DFT results

formula; space group; system; theory; result
LuTlRb₂Cl₆; P4/mmm; -; DFT (PBEsol); hole mass (harmonic mean over directions) 0.224 m_e
K2PbCl4; C2/m; +1.6% biaxial strain in the (001) plane, other dimensions held; hybrid DFT (HSE06); "calculated smallest direct gap 4.404 eV; energy relative to the unstrained cell 1.269 meV/atom; mean in-plane stress, positive in tension 0.545 GPa"
NaCl-type BiLa; -; -; PBEsol+SOC; density of states within about 0.4 eV of the Fermi level 0.258 states/eV per atom
CdAuCaGe₂; I4̄m2; cell parameters taken from BaAuCdGe₂; TM; density of states within about 0.2 eV of the Fermi level 0.251 states/eV per atom